First-principles data

With r2SCAN on HSE06 geometries, we obtain for the Ti–vacancy complex (Ti_Mg–V_O) in rock-salt MgO (charge -1, spin 3/2, about C4v symmetry, nucleus: Ti with 5 O at 2.23 to 2.36 Å, part of the defect and with the most spin) (remark: not checked against measurements) a quadrupole coupling eQVzz/h of ⁴⁷Ti of 18.0 MHz.

With DFT-HSE06, we obtain for the Ga–vacancy complex (Ga_Ti–V_O) in rutile (TiO₂) (charge 0, spin 1/2, about C1 symmetry, nucleus: Ti with 6 O at 2.00 to 2.02 Å, with the most spin) (remark: not checked against measurements; the defect's images may have set the spin's place) a quadrupole coupling eQVzz/h of ⁴⁷Ti of 35.8 MHz and a field-gradient asymmetry η of 0.10.

Calculations on Os incorporated on the Ti sublattice (Os_Ti) in tetragonal SrTiO₃ (charge +1, spin 3/2, about C1 symmetry, nucleus: Ti with 6 O at 1.87 to 2.04 Å, 3.93 Å from the atom with the most spin, mean of 3 alike) with DD-PBE0 on HSE06 geometries (remark: not checked against measurements; some of the distortion may be the host's own) yield a quadrupole coupling eQVzz/h of ⁴⁷Ti of 9.33 MHz.

With DD-PBE0 on HSE06 geometries, we obtain for Hf on Al's site next to Ti on Al's site in wurtzite AlN (space group P63mc) (charge +1, spin 1/2, about Cs symmetry, nucleus: Ti with 4 N at 1.94 to 2.08 Å, part of the defect and with the most spin) (remark: not checked against measurements) a quadrupole coupling eQVzz/h of ⁴⁷Ti of -31.4 MHz.

With r2SCAN on HSE06 geometries, we obtain for Ti on Hf's site next to Zr on Hf's site in HfO2 (space group Pca21) (charge -2, spin 1, about C1 symmetry, nucleus: Ti with 7 O at 2.15 to 2.40 Å, part of the defect and with the most spin) (remark: not checked against measurements; the electron may be partly the host's own) a quadrupole coupling eQVzz/h of ⁴⁷Ti of -24.3 MHz.

Calculations on Ti on Zr's site next to a vacancy of O in monoclinic ZrO2 (space group P21/c) (charge -1, spin 1/2, on the O site with 3 Zr at a mean 2.09 Å, about C1 symmetry, nucleus: Ti with 6 O at 2.04 to 2.40 Å, part of the defect and with the most spin) with PBEsol on HSE06 geometries (remark: not checked against measurements) yield a quadrupole coupling eQVzz/h of ⁴⁷Ti of -23.0 MHz.

Calculations on the C–Ti complex (C_Si–Ti_Si) in 4H-SiC (4H polytype, charge -1, spin 1/2, on the quasi-cubic site of Si and the quasi-cubic site of Si, about C1 symmetry, nucleus: Ti with 4 C at 2.05 to 2.10 Å, part of the defect and with the most spin) with r2SCAN on HSE06 geometries (remark: not checked against measurements) yield a quadrupole coupling eQVzz/h of ⁴⁷Ti of 29.0 MHz.

With PBEsol on HSE06 geometries, we obtain for La on Zr's site next to Ti on Hf's site in HfZrO4 (space group Pc) (polar orthorhombic phase, Hf and Zr in alternate (001) planes, charge 0, spin 1/2, about C1 symmetry, nucleus: Ti with 7 O at 1.82 to 2.59 Å, part of the defect, 2.59 Å from the atom with the most spin) (remark: not checked against measurements; a lower, rearranged state exists) a quadrupole coupling eQVzz/h of ⁴⁷Ti of -23.9 MHz.